Simulation summary

formula	space group	case	functional	result
Y2BiO2	I4/mmm	Al substituting for Bi, 1 in 5	DFT-PBEsol	density of states within about 0.4 eV of the Fermi level 0.239 states/eV per atom
CuMnFe4O8	F-43m, no. 216	-	r2SCAN+rVV10	density of states within about 0.4 eV of the Fermi level 0.451 states/eV per atom; spin polarisation near the Fermi level 62.13 %; largest spin moment on one atom 4.060 μB
ZrTaIr6	P4/mmm	neutral Zr-on-Ir antisite (site 1 of 2), 32-atom cell	DFT-HSE06	density of states within about 0.4 eV of the Fermi level 0.337 states/eV per atom
TiCoNiZn	I-4m2, no. 119	Mn_{Co}, 1 in 8	DFT-r2SCAN	density of states within about 0.4 eV of the Fermi level 0.561 states/eV per atom
Sc10Ga3Bi3	P-62m, no. 189	neutral Sc_{Bi}, 32-atom cell	r2SCAN+SOC	density of states within about 0.4 eV of the Fermi level 0.826 states/eV per atom
CoSn2	I4/mcm, no. 140	Ta_{Co}, 1 in 8	DFT-r2SCAN	density of states within about 0.4 eV of the Fermi level 0.516 states/eV per atom
SrMgAl3	I-4m2, no. 119	neutral V_{Sr}, 45-atom cell	HSEsol	density of states within about 0.4 eV of the Fermi level 0.256 states/eV per atom
Co3Cu3Ni2	P2/m, no. 10	-	DFT-HSE06	density of states within about 0.4 eV of the Fermi level 0.299 states/eV per atom; spin polarisation near the Fermi level -31.75 %; largest spin moment on one atom 1.966 μB
Ir3NiSi2	Pmc2_1, no. 26	Ge_{Si} (next to 9 Ir and 1 Ni), 1 in 8	vdW-DF-cx	density of states within about 0.4 eV of the Fermi level 0.598 states/eV per atom
Y4Zn3Ga	R-3m, no. 166	Er_{Y} (next to 1 Ga and 7 Zn), 25% Er	DFT-PBEsol	density of states within about 0.4 eV of the Fermi level 1.283 states/eV per atom; spin polarisation near the Fermi level -38.92 %; net spin moment of the cell 2.6 μB; largest spin moment on one atom 2.500 μB
NbWC2	Imm2	-	BEEF-vdW	density of states within about 0.4 eV of the Fermi level 0.522 states/eV per atom
MgCu9Sn2	R-3m	-	vdW-DF3-opt1	density of states within about 0.4 eV of the Fermi level 0.347 states/eV per atom